Formula	Case	Functional	Remark	Result
hydroxylated monoclinic HfO2(-111) surface (2.3 terminal OH/nm², 2.3 bridging OH/nm²)	surface Hf atom (bonded to 7 O, and to Cl of the adsorbate; 1.8 Å below the adsorbate-free surface's top heavy atom) beside intact adsorbed ZrCl4, coverage 0.76 per nm²	PBEsol ΔSCF on r2SCAN+rVV10 geometries	its lab check passed, but had no case like this; its calibration, in a metal, may not carry over; at best metastable, as a reacted form is lower; a bond of the surface opens; less sure for a transition metal in a compound	Hf 4f7/2 core ionization energy (relative to the vacuum level of the surface with no adsorbate, calibrated using one experimental peak) 21.08 eV
low-density non-crystalline InGaZnO4 (mass density 4.75 g/cm³)	Ga atom (bonded to 5 O; to 4 O without the defect; 2.81 Å from the defect) at an O vacancy holding two H (charge +2; as one H on metal and a hydroxyl; the missing O was bonded to 1 Ga and 2 Zn; nearest metals Ga at 1.8 Å, Zn at 2.5 Å, Zn at 2.8 Å, In at 3.1 Å and Ga at 3.7 Å)	HSE06 on r2SCAN geometries	such values missed their lab check; a learned potential made the glass; the sign means little, as η is near 1	⁷¹Ga quadrupolar coupling constant C_Q -23.9 MHz